Computed values

The Mg–N complex (Mg_Ti–N_O) in anatase TiO₂ (space group I4₁/amd) was studied in hybrid DFT (HSE06) (remark: Mg_Ti–N_O(+5) has rearranged away from the named sites; Mg_Ti–N_O(+5) may not be converged; the host may rearrange around N_O(+7); N_O(+7) may not be converged), where its complex binding energy (Mg_Ti⁻² + N_O⁺⁷ -> (Mg_Ti–N_O)⁺⁵, > 0 is attractive) equals 2.68 eV.